methylated a-SiO2 (SiOCH model) with 2.8 Si-CH3 and 1.4 OH per nm², reaction O-H* + Mo(cht)(CO)3 → O-Mo(CO)3(cht·H)* (Mo(cht)(CO)3 = tricarbonyl(cycloheptatriene)molybdenum), cell footprint 1.45 nm² by r2SCAN+rVV10 (remark: not checked against measurements; a structure isn't fully relaxed; one patch of a glass that a learned potential made; the slab may have a lower form) -> reaction energy from the separated reactants to the adsorbed products -0.65 eV
the reaction CHCHCHCHCHCC* + O* → CCHCHCHCHCC* + OH* on Mo(110) by r2SCAN+rVV10//rev-vdW-DF2 (remark: not checked against measurements) -> energy change of the surface reaction, each species adsorbed on its own 0.75 eV
the reaction CH3C(O)NCH2* → CH3C(O)NCH* + H* on Ru(0001) by RPBE//rev-vdW-DF2 (remark: not checked against measurements) -> energy change of the surface reaction, each species adsorbed on its own 0.04 eV